According to r²SCAN, monoclinic KNpTiO5 (C2/c, No. 15) has an effective density of states for holes at T = 300 K of 3e+20 per cm³, a splitting between the top valence band and the next same-spin band of 0.00 eV and an E_VBM − E_VBM(opposite spin) of 1.78 eV.
At the r²SCAN level, cubic ZrCoRhGa (F-43m, No. 216) shows a distance between the nearest cobalt and gallium atoms of 2.68 Å, a distance between the nearest zirconium and cobalt atoms of 2.68 Å and a distance between the nearest zirconium and rhodium atoms of 2.68 Å.
At the r²SCAN level, rhombohedral PaSbH2 (R-3m, No. 166) shows a valence-band hole effective mass within the ab plane of 1.5 m₀ and a hole mass parallel to the c-axis of 1.5 m₀.
According to r²SCAN, rhombohedral Ra2MgB6O12 (R-3, No. 148) has an energy spacing of the two uppermost valence bands of 0.07 eV.
According to r²SCAN, PdBe5 (F-43m) has a reflectivity at 450 nm of 40 %, a reflectivity at 550 nm of 52 %, a reflectivity at 633 nm of 53 % and a reflectivity at 650 nm of 52 %.
At the r²SCAN level, tetragonal Sc4ZrCo (P4/mmm, No. 123) shows a mean Bader basin volume V_Bader of Sc of 16.5 Å³, a mean Bader basin volume V_Bader of Zr of 36.8 Å³ and a mean Bader basin volume V_Bader of Co of 27.9 Å³.
According to r²SCAN, tetragonal Zr3MoRh2 (P4/mmm, No. 123) has a volume of 17.9 Å³ per atom.
At the r2SCAN+U+rVV10 shifted to the HSE06 gap level, rhombohedral Mg3CoCl8 (R-3m, No. 166) shows a refractive index n (λ → ∞) of 1.73, an electronic contribution to the dielectric constant of 3.01, an optical constant n at 589 nm of 1.76, a double refraction at long wavelengths of 0.032, a birefringence at 589 nm of 0.034 and an Abbe value of 48.